When the calcium aluminum tungsten oxide Ca2AlWO6 (space group P2_1/c) is calculated with r2SCAN+U, the effective valence band density of states (300 K) is 3.4e+20 cm⁻³, the VB1–VB2 splitting in the spin channel of the VBM is 0.00 eV and the magnitude of the VBM offset between spin channels is 2.36 eV.

When intermetallic Sc4Ag2ZnIn (space group R-3m) is calculated with DFT-r2SCAN, the shear modulus is 33.3 GPa, the modulus of elasticity in tension is 88.1 GPa, the negative ratio of transverse to axial strain is 0.32, the mass density is 5.90 g/cm^3, the modulus of hydrostatic compression is 82.7 GPa and the Ranganathan–Ostoja-Starzewski anisotropy index is 2.1.

We ran DFT-r2SCAN on intermetallic SrTiIr (space group P4/nmm) and found that its wavelength of the reflectance dip is 540 nm and its reflectance at the local minimum of the reflection spectrum is 37 %.

We ran r2SCAN+U on Rb2MnSbF6 (space group I4/mmm) and found that its distance between the nearest manganese and fluorine atoms is 2.03 Å, its distance between the nearest antimony and fluorine atoms is 2.18 Å and its distance between the nearest rubidium and fluorine atoms is 3.09 Å.

When intermetallic Y3Au2Al3 (space group P-62m) is calculated with DFT-r2SCAN, the electric field gradient V_zz at Y is 4.82 ×10²¹ V/m², the Y-site field-gradient asymmetry parameter is 0.71, the electric field gradient V_zz at Al is -1.85 ×10²¹ V/m², the Al-site field-gradient asymmetry parameter is 0.06, the Al quadrupolar coupling constant C_Q (absolute value) is 6.54 MHz and the highest Al NQR frequency is 1.96 MHz.

We ran DFT-r2SCAN on intermetallic Mg2GaSn3 (space group P4/mmm) and found that its density of states at the Fermi energy is 0.43 per eV per atom.

We ran DFT-r2SCAN on Mg3Mn2Ga (space group Fd-3m) and found that its electric field gradient V_zz at Mg is -1.02 ×10²¹ V/m², its Mg-site field-gradient asymmetry parameter is 0.50, its Mg quadrupolar coupling constant C_Q (absolute value) is 4.90 MHz, its highest Mg NQR frequency is 1.41 MHz, its electric field gradient V_zz at Mn is -3.42 ×10²¹ V/m² and its Mn-site field-gradient asymmetry parameter is 0.20.

When intermetallic MnCu2Zn6 (space group C2/m) is calculated with DFT-r2SCAN (remark: metallic, and in good metals electrons carry most of the heat), the K/G is 3.10, the longitudinal elastic wave velocity (v_l) is 4.42 km/s, the shear wave velocity is 2.10 km/s, the v_m is 2.36 km/s, the Debye temperature (Θ_D) is 296 K and the minimal lattice thermal conductivity (k_min) is 0.85 W/mK.